Simulation summary

Σ99 (771)[1-10] symmetric tilt grain boundary in fcc Rh
functional: r2SCAN meta-GGA
remark: this method missed its lab check; a lower structure may exist
grain boundary energy: 1.15 J/m²
excess volume per area: 0.15 Å

Σ35 (513)[11-2] symmetric tilt grain boundary in fcc Ir
functional: DFT (PBEsol)
remark: the same calculation in r2SCAN missed its lab check
grain boundary energy: 1.777 J/m²